At the PBEsol on r²SCAN+rVV10 geometries level, a free-standing (101) film of 8 cation layers cut from polar orthorhombic (Pca21) Hf0.5Zr0.5O2 (polar axis c, Hf and Zr in alternate planes, with 1 × (O²⁻ added on the positive face and O²⁻ taken off on the negative face) per 37 Å² cell) (remark: not checked against measurements; it may have no barrier to the lower form; only metastable) shows a vacuum level at the polarization's positive face minus that at its negative face of 2.22 eV.
According to r²SCAN on r²SCAN+rVV10 geometries, an unsupported 5-cation-layer (111) slab cleaved from ferroelectric o-HfO2 (Pca21) (polar axis [001], HF-covered surfaces (1 HF/45 Å² each)) (remark: not checked against measurements; sensitive to the arrangement of H) has a vacuum level at the polarization's positive face minus that at its negative face of -2.20 eV.